Computed values

When BiCuS2 in R3m is calculated with DFT-PBEsol, the density of states within about 0.2 eV of the Fermi energy is 0.489 states/eV per atom and the average vF is 4.514 10⁵ m/s.
We ran DFT-PBE on CoMnNi6 in P4/mmm (biaxial ε∥ = +4.5%, (001) plane) and found that its density of states within about 0.2 eV of the Fermi energy is 1.244 states/eV per atom, its spin polarization ratio near the Fermi energy is -69.03 %, its maximum local spin moment is 3.378 μB, its total energy per atom referenced to zero strain is 29.66 meV atom⁻¹ and its mean in-plane stress (negative in compression) is 8.214 GPa.
We ran WC on B7CCrV in Pm (+2.25% (001) biaxial strain, out-of-plane dimension fixed) and found that its density of states within about 0.2 eV of the Fermi energy is 0.152 states/eV per atom, its total energy per atom referenced to zero strain is 14.96 meV atom⁻¹ and its mean in-plane stress (negative in compression) is 13.33 GPa.
We ran r2SCAN+D3(BJ) on WC-type MoN in P-6m2 and found that its density of states within about 0.2 eV of the Fermi energy is 0.527 states/eV per atom, its average vF is 6.517 10⁵ m/s and its relative total energy (P63/mmc phase taken as zero) is 92.95 meV atom⁻¹.
When Ni6S2Si in I4mm is calculated with r2SCAN+rVV10, the density of states within about 0.2 eV of the Fermi energy is 0.554 states/eV per atom.
We ran DFT (r2SCAN) on AlC2GaMn6 in Fm-3m (ferromagnetic) and found that its density of states within about 0.2 eV of the Fermi energy is 0.637 states/eV per atom, its spin polarization ratio near the Fermi energy is -17.06 % and its maximum local spin moment is 2.916 μB.
When CuRuTi2 in P4mm is calculated with DFT-PBEsol, the density of states within about 0.2 eV of the Fermi energy is 0.920 states/eV per atom, the average vF is 2.752 10⁵ m/s, the free-carrier plasma energy averaged over all directions is 4.084 eV, the ab-plane unscreened plasma frequency is 3.902 eV, the unscreened plasma frequency along c is 4.426 eV and the ρ0λ averaged over transport directions is 9.782 10⁻¹⁶ Ω m².
When manganese monotelluride (MnTe) in P63/mmc is calculated with PBE+rVV10L (remark: doubtful), the density of states within about 0.2 eV of the Fermi energy is 0.371 states/eV per atom.
When a sheet of Nb2CO2 (+1% biaxial strain in its plane) is calculated with PW91, the density of states within about 0.2 eV of the Fermi energy is 0.199 states/eV per atom.
We ran DFT (r2SCAN) on CeRu2Si2 in I4/mmm (remark: doubtful) and found that its density of states within about 0.2 eV of the Fermi energy is 1.075 states/eV per atom.
We ran SCAN on Pt2Mo-type Ni2V and found that its density of states within about 0.2 eV of the Fermi energy is 0.784 states/eV per atom and its average vF is 3.710 10⁵ m/s.
We ran DFT-PBE on CSiTaV in R3m and found that its density of states within about 0.2 eV of the Fermi energy is 0.898 states/eV per atom and its average vF is 3.482 10⁵ m/s.
We ran LDA (VWN) on GeSnTe4 in P-3m1 (remark: doubtful) and found that its density of states within about 0.2 eV of the Fermi energy is 0.731 states/eV per atom.
We ran PBEsol+D3 on Bi4Cu3Mg3 in P-43m and found that its density of states within about 0.2 eV of the Fermi energy is 0.441 states/eV per atom.
We ran DFT (r2SCAN) on BiRuO3 in R3c (+4.5% shear strain between [0001] and [1-100]) and found that its density of states within about 0.2 eV of the Fermi energy is 0.623 states/eV per atom, its total energy per atom referenced to zero strain is 6.513 meV atom⁻¹ and its shear stress τ is 3.817 GPa.
We ran DFT (LDA) on Cu3Ti-type Cu3Sn (biaxial ε∥ = -2.4%, (001) plane) and found that its density of states within about 0.2 eV of the Fermi energy is 0.252 states/eV per atom, its total energy per atom referenced to zero strain is 9.276 meV atom⁻¹ and its mean in-plane stress (negative in compression) is -4.750 GPa.
When HfMoN2 in P-6m2 (biaxial ε∥ = +1%, (0001) plane) is calculated with BLYP, the density of states within about 0.2 eV of the Fermi energy is 0.667 states/eV per atom.
When Se4WZr in P-6m2 is calculated with GFN1-xTB (tight binding), the density of states within about 0.2 eV of the Fermi energy is 0.204 states/eV per atom, the Hill shear modulus is 19.82 GPa, the VRH Young's modulus is 52.53 GPa, the single-crystal elastic constant C11 is 128.4 GPa, the single-crystal elastic constant C12 is 44.55 GPa and the single-crystal elastic constant C13 is 15.57 GPa.
When ZrTi2Si2Ge in Cmmm is calculated with DFT (LDA), the density of states within about 0.2 eV of the Fermi energy is 0.579 states/eV per atom.
When FeLiO6Zr2 in Pmm2 (8 GPa) is calculated with DFT (LDA), the density of states within about 0.2 eV of the Fermi energy is 0.168 states/eV per atom, the spin polarization ratio near the Fermi energy is -56.98 % and the maximum local spin moment is 3.901 μB.
When CoO4V in Cmmm (biaxial ε∥ = -1%, (010) plane) is calculated with DFT-PBEsol, the density of states within about 0.2 eV of the Fermi energy is 0.495 states/eV per atom, the total energy per atom referenced to zero strain is 4.159 meV atom⁻¹ and the mean in-plane stress (negative in compression) is -7.154 GPa.
We ran DFT-PBEsol on Hf2NbN3 in P-3m1 and found that its density of states within about 0.2 eV of the Fermi energy is 0.314 states/eV per atom.
We ran DFT-PBE on PtTl4 in Im-3m and found that its density of states within about 0.2 eV of the Fermi energy is 0.661 states/eV per atom.
When O4TiV in Cmmm (biaxial ε∥ = -2.4%, (100) plane) is calculated with PBE+U, the density of states within about 0.2 eV of the Fermi energy is 0.362 states/eV per atom, the spin polarization ratio near the Fermi energy is 100 % and the maximum local spin moment is 1.048 μB.